Crystal  System  Theory  Remark  Result
elementary step SiHCl3* → SiCl3* + H* on tetragonal WSi2(112) (Si termination) with CH3 pre-adsorbed at 4.8 per nm²  in-plane cell area 1.24 nm²  harmonic transition-state theory on RPBE//rev-vdW-DF2  the layer rearranges into a higher form than its reference, and a lower one may exist; may be too fast, as any rise to the separated fragments isn't counted; the reactant is unbound in this method, so this means little  log10(k_1/s⁻¹), forward step, T = 200 °C -12.6; log10(k_1/s⁻¹), forward step, T = 300 °C -8.3; log10(k_1/s⁻¹), forward step, T = 400 °C -5.3
the reaction Me-amd* → CH3NC(CH3)NCH2* + H* on Ru(10-15) precovered with 23.6 B per nm²  1.35 nm² cell, Me-amd: N,N'-dimethylacetamidinate  harmonic transition-state theory on rev-vdW-DF2  this method missed its lab check on clean surfaces' barriers; the surface itself rearranges; the layer rearranges into a higher form than its reference, and a lower one may exist; the barrier may be far too high, as the path may not begin at the reactant's lowest pose; the search may have missed a lower arrangement of the layer; the barrier may be too low, as DFT didn't follow the whole path  log10(k_1/s⁻¹), forward step, T = 200 °C 0.2; log10(k_1/s⁻¹), forward step, T = 300 °C 2.3; log10(k_1/s⁻¹), forward step, T = 400 °C 3.8
reaction CH2CH* + O* → C2H2* + OH* on the Ir(100) surface  -  harmonic transition-state theory on rev-vdW-DF2  this method missed its lab check on barriers  log10 of the forward rate constant in site⁻¹ s⁻¹ at 200 °C and unit coverages 3.2; log10 of the forward rate constant in site⁻¹ s⁻¹ at 300 °C and unit coverages 4.9; log10 of the forward rate constant in site⁻¹ s⁻¹ at 400 °C and unit coverages 6.2; log10 of the reverse reaction rate per site in s⁻¹ at unit coverages and 300 °C -1.2
reaction SiH3CH3* → CH3* + SiH3* on Si-terminated CoSi2(111) precovered with 1.8 PF3 per nm²  in-plane cell area 1.12 nm²  harmonic transition-state theory on optB88-vdW//rev-vdW-DF2  the same calculation in rev-vdW-DF2 missed its lab check on clean surfaces' barriers  log10(k_1/s⁻¹), forward step, T = 200 °C -6.6; log10(k_1/s⁻¹), forward step, T = 300 °C -3.4; log10(k_1/s⁻¹), forward step, T = 400 °C -1.2; log10 of the reverse reaction rate per site in s⁻¹ at unit coverages and 300 °C -6.1; log10(reaction probability per collision from the gas) at 300 °C, site blocking by the layer ignored -14.7
SiIN(CH3)2* dissociating to N(CH3)2* + SiI* on Mo/Si-terminated tetragonal MoSi2 (110)  -  harmonic transition-state theory on r²SCAN+rVV10//rev-vdW-DF2  the same calculation in rev-vdW-DF2 missed its lab check on barriers; an adsorbate has partly split  log10(k_1/s⁻¹), forward step, T = 200 °C 2.2; log10(k_1/s⁻¹), forward step, T = 300 °C 4.2; log10(k_1/s⁻¹), forward step, T = 400 °C 5.7
surface reaction CH2NH2_ads → CH2_ads + NH2_ads on Ni2Al3(10-11), Al termination  -  harmonic transition-state theory on r²SCAN+rVV10//rev-vdW-DF2  the same calculation in rev-vdW-DF2 missed its lab check on barriers  log10(k_1/s⁻¹), forward step, T = 200 °C -0.5; log10(k_1/s⁻¹), forward step, T = 300 °C 2.1; log10(k_1/s⁻¹), forward step, T = 400 °C 3.9; log10 of the reverse reaction rate per site in s⁻¹ at unit coverages and 300 °C -8.9
the reaction Rh(EtCp)(cod)* + O* → Rh(cod)* + cyclo[C(CH2CH3)CH(O)CHCHCH]* on Rh(100)  cod: 1,5-cyclooctadiene  harmonic transition-state theory on RPBE//rev-vdW-DF2  an adsorbed state has a lower form, perhaps behind a barrier; only an estimate, as no saddle converged  log10 of the forward rate constant in site⁻¹ s⁻¹ at 200 °C and unit coverages 7.2; log10 of the forward rate constant in site⁻¹ s⁻¹ at 300 °C and unit coverages 8.2; log10 of the forward rate constant in site⁻¹ s⁻¹ at 400 °C and unit coverages 8.9
reaction Ni(CH2CHCH2)(Cp)* → Ni(CH2CHCH2)* + (Cp)* on Ni-terminated δ-Ni2Si(100) (axes b < a < c) precovered with 13.4 Si per nm²  in-plane cell area 1.05 nm²  harmonic transition-state theory on rev-vdW-DF2  this method missed its lab check on clean surfaces' barriers; the surface itself rearranges; DFT didn't follow the whole path; may be too fast, as any rise to the separated fragments isn't counted  log10(k_1/s⁻¹), forward step, T = 200 °C 8.2; log10(k_1/s⁻¹), forward step, T = 300 °C 9.0; log10(k_1/s⁻¹), forward step, T = 400 °C 9.6
HCOOH(ads) → CHOH(ads) + O(ads) on Mo(321) at a N(CH3)2 precoverage of 3.6 nm⁻²  in-plane cell area 1.11 nm²  harmonic transition-state theory on r²SCAN+rVV10//rev-vdW-DF2  the same calculation in rev-vdW-DF2 missed its lab check on clean surfaces' barriers  log10(k_1/s⁻¹), forward step, T = 200 °C 7.8; log10(k_1/s⁻¹), forward step, T = 300 °C 8.8; log10(k_1/s⁻¹), forward step, T = 400 °C 9.5
Ta(CH3O)5(NH3)* → Ta(CH3OH)(CH3O)4(NH2)* on the N-terminated ε-TaN(10-11) surface  -  harmonic transition-state theory on rev-vdW-DF2  this method missed its lab check on barriers; the barrier may be too low, as DFT didn't follow the whole path; a much lower path may exist  log10(k_1/s⁻¹), forward step, T = 200 °C -5.7; log10(k_1/s⁻¹), forward step, T = 300 °C -2.4; log10(k_1/s⁻¹), forward step, T = 400 °C -0.2; lg(k_rev/s⁻¹) at 300 °C 2.4
hydrogen loss from adsorbed cyclo[CH2CH2CHCHCH2CHCHCH] forming cyclo[CH2CHCHCH2CHCHCHCH]* and H* on Al/Cu-terminated θ-CuAl2(101)  -  harmonic transition-state theory on RPBE//rev-vdW-DF2  -  log10(k_1/s⁻¹), forward step, T = 200 °C 2.6; log10(k_1/s⁻¹), forward step, T = 300 °C 4.5; log10(k_1/s⁻¹), forward step, T = 400 °C 5.8
reaction NiCp(NO)* → Ni(NO)* + (Cp)* on Ni/Si-terminated NiSi(111) precovered with 1.9 (Cp) per nm²  in-plane cell area 1.54 nm²  harmonic transition-state theory on r²SCAN+rVV10//rev-vdW-DF2  the same calculation in rev-vdW-DF2 missed its lab check on clean surfaces' barriers; the surface itself rearranges; only an estimate, as no saddle converged; may be too fast, as any rise to the separated fragments isn't counted  log10(k_1/s⁻¹), forward step, T = 200 °C -5.5; log10(k_1/s⁻¹), forward step, T = 300 °C -2.3; log10(k_1/s⁻¹), forward step, T = 400 °C -0.1; log10(reaction probability per collision from the gas) at 300 °C, site blocking by the layer ignored 0.0
reaction Ni(iPr-amd)2* → Ni(iPr-amd)* + iPr-amd* on Al/Ni-terminated NiAl(110) precovered with 1.8 CH3CH(CH2)CH3 per nm²  1.64 nm² cell, iPr-amd: N,N'-diisopropylacetamidinate  harmonic transition-state theory on RPBE//rev-vdW-DF2  the barrier may be far too high, as the path may not begin at the reactant's lowest pose; the surface itself rearranges; the layer rearranges into a higher form than its reference, and a lower one may exist; may be too fast, as any rise to the separated fragments isn't counted; the reactant is unbound in this method, so this means little  log10(k_1/s⁻¹), forward step, T = 200 °C -1.4; log10(k_1/s⁻¹), forward step, T = 300 °C 1.0; log10(k_1/s⁻¹), forward step, T = 400 °C 2.8
surface reaction HCN_ads → CH_ads + N_ads on Ti5Si3(0001), Si/Ti termination  -  harmonic transition-state theory on optB88-vdW//rev-vdW-DF2  the same calculation in rev-vdW-DF2 missed its lab check on barriers; the program warned about an electronic state  log10(k_1/s⁻¹), forward step, T = 200 °C -2.2; log10(k_1/s⁻¹), forward step, T = 300 °C 0.5; log10(k_1/s⁻¹), forward step, T = 400 °C 2.4; log10 of the reactive sticking coefficient at 300 °C 0.0
reaction Ti(CH3CH(CH2)O)(CH3CH(CH3)O)3* → Ti(CH3CH(CH3)O)3* + CH3CH(CH2)O* on Si/Ti-terminated C54-TiSi2(131) (axes a < b < c)  -  harmonic transition-state theory on rev-vdW-DF2  this method missed its lab check on barriers; the saddle has no imaginary mode on a rigid slab  log10(k_1/s⁻¹), forward step, T = 200 °C 11.4; log10(k_1/s⁻¹), forward step, T = 300 °C 11.6; log10(k_1/s⁻¹), forward step, T = 400 °C 11.8; log10 of the reverse reaction rate per site in s⁻¹ at unit coverages and 300 °C -2.4
adsorbed SiH2Cl2 → adsorbed SiH2Cl + adsorbed Cl on Co/Si-terminated CoSi(100) bearing 2.6 acac ligands per nm²  1.56 nm² cell, acac: acetylacetonate  harmonic transition-state theory on r²SCAN+rVV10//rev-vdW-DF2  the same calculation in rev-vdW-DF2 missed its lab check on clean surfaces' barriers; it may split as it lands; the barrier may be too low, as DFT didn't follow the whole path; the slab's lower magnetic state isn't used  log10(k_1/s⁻¹), forward step, T = 200 °C 3.6; log10(k_1/s⁻¹), forward step, T = 300 °C 5.0; log10(k_1/s⁻¹), forward step, T = 400 °C 6.0
the reaction Mo((CH3)3CN)2(N(CH3)2)2* → Mo(CH3C(CH2)(CH3)N)((CH3)3CN)(N(CH3)2)2* + H* on Si-terminated Mo5Si3(110)  -  harmonic transition-state theory on r²SCAN+rVV10//rev-vdW-DF2  the same calculation in rev-vdW-DF2 missed its lab check on barriers; the barrier may be too low, as DFT didn't follow the whole path  log10(k_1/s⁻¹), forward step, T = 200 °C 1.6; log10(k_1/s⁻¹), forward step, T = 300 °C 3.5; log10(k_1/s⁻¹), forward step, T = 400 °C 4.8; log10 of the reverse reaction rate per site in s⁻¹ at unit coverages and 300 °C 1.0; log10 of the reactive sticking coefficient at 300 °C 0.0
SiCl4* dissociation into SiCl3* and Cl* on Si-terminated TaSi2(10-12) with 6.5 preadsorbed Br atoms per nm²  in-plane cell area 1.53 nm²  harmonic transition-state theory on rev-vdW-DF2  this method missed its lab check on clean surfaces' barriers; the barrier may be too high, as the path starts above the reactants' lowest state; the layer rearranges into a higher form than its reference, and a lower one may exist; DFT didn't follow the whole path; may be too fast, as any rise to the separated fragments isn't counted  log10(k_1/s⁻¹), forward step, T = 200 °C -11.6; log10(k_1/s⁻¹), forward step, T = 300 °C -7.5; log10(k_1/s⁻¹), forward step, T = 400 °C -4.6; log10(reaction probability per collision from the gas) at 300 °C, site blocking by the layer ignored -20.5
CH3N(CH)CH3(ads) → N(CH3)2(ads) + CH(ads) on Al-terminated ZrAl3-type ZrAl3(110)  -  harmonic transition-state theory on RPBE//rev-vdW-DF2  -  log10(k_1/s⁻¹), forward step, T = 200 °C 7.0; log10(k_1/s⁻¹), forward step, T = 300 °C 8.2; log10(k_1/s⁻¹), forward step, T = 400 °C 9.0; log10 of the reverse reaction rate per site in s⁻¹ at unit coverages and 300 °C -4.7